| Formula | Space group | Case | Theory | Remark | Result |
|---|---|---|---|---|---|
| WCuAl | P3112 | - | LDA | doubtful: it includes the strain energy of another functional's geometry | heat of formation 0.22 eV per atom |
| Nb<sub>2</sub>Mn<sub>2</sub>Ni<sub>2</sub>AlGa | P-4m2 | - | r2SCAN | - | N(E) within ~0.4 eV of E<sub>F</sub> 0.743 states/eV per atom; alloy formation enthalpy from the F-43m parent compounds NbMnNiAl and NbMnNiGa -0.262 meV per atom |
| ordered Mg<sub>0.5</sub>Zn<sub>0.5</sub>Te | I-42d | (110) surface plane, 11.1 Å thick layer | PBEsol+D3(BJ) | - | electron affinity χ 3.49 eV |
| Nb<sub>4</sub>CuSi (niobium copper silicide) | P4/mcc | Au atom occupying a Cu lattice site (Au<sub>Cu</sub>), 1 in every 4 substituted | LDA | - | N(E) within ~0.4 eV of E<sub>F</sub> 0.894 states/eV per atom |
| Rb<sub>2</sub>NbO<sub>3</sub>F | I4mm | (100) surface plane, 10.0 Å thick layer | HSE06 | - | valence band maximum below the vacuum level 4.51 eV |
| Hf<sub>6</sub>SiBi<sub>2</sub> | P31m | - | vdW-DF-C09 | - | N(E) within ~0.4 eV of E<sub>F</sub> 0.590 states/eV per atom |
| Ba-Sr-Zn-Al compound BaSrZnAl | R3m | (11-20) surface plane, 8.9 Å thick layer | r2SCAN | - | workfunction 2.79 eV |
| SrLa<sub>2</sub>Ir<sub>6</sub>Si<sub>6</sub> (strontium lanthanum iridium silicide) | Fmmm | - | r2SCAN | - | heat of formation -1.08 eV per atom |